LDA run on NaF (F-43m) finished: density = 2.265 g/cm³, mean distance to the nearest neighbour = 2.154 Å, lattice constant a = 4.975 Å, shortest distance from Na to another atom = 2.154 Å [experimental value: NaF (villiaumite, cubic, Fm-3m): density = 2.79 g/cm³]
PBEsol run on Co4FePt3 (No. 139) finished: density = 14.57 g/cm³, mean distance to the nearest neighbour = 2.595 Å, lattice constant a = 5.251 Å, lattice constant c = 7.251 Å, mean distance from the Co site to its 12 nearest neighbours = 2.605 Å
PBE+D3(BJ) run on HgTe (P3221) finished: density = 9.010 g/cm³, mean distance to the nearest neighbour = 2.761 Å, lattice constant a = 4.523 Å, lattice constant c = 10.24 Å, mean distance from the Te site to its 2 nearest neighbours = 2.761 Å [experimental value: HgTe (coloradoite, F-43m): density = 8.04 g/cm³]
PBE run on CrSnF6 (No. 148) finished: density = 3.711 g/cm³, mean distance to the nearest neighbour = 1.980 Å, lattice constant a = 5.587 Å, lattice constant c = 14.14 Å, mean distance from the Cr site to its 6 nearest neighbours = 1.959 Å
PBEsol run on Zn6SeS2Te3 (No. 157) finished: density = 5.302 g/cm³, mean distance to the nearest neighbour = 2.418 Å, lattice constant a = 7.045 Å, lattice constant c = 6.690 Å, mean distance from the Zn site to its 4 nearest neighbours = 2.502 Å
PBE run on TiSi2O6 (No. 21) finished: density = 2.286 g/cm³, mean distance to the nearest neighbour = 1.658 Å, lattice constant a = 5.200 Å, lattice constant b = 9.513 Å, lattice constant c = 5.875 Å
rev-vdW-DF2 run on tetraindium triselenide (In4Se3) (No. 166) finished: density = 6.209 g/cm³, mean distance to the nearest neighbour = 2.902 Å, lattice constant a = 4.138 Å, lattice constant c = 37.67 Å, mean distance from the In site to its 6 nearest neighbours = 3.016 Å
PBE run on Cu2Co2AsSb (P4mm) finished: density = 8.389 g/cm³, mean distance to the nearest neighbour = 2.478 Å, lattice constant a = 3.865 Å, lattice constant c = 5.853 Å, mean distance from the Co site to its 12 nearest neighbours = 2.606 Å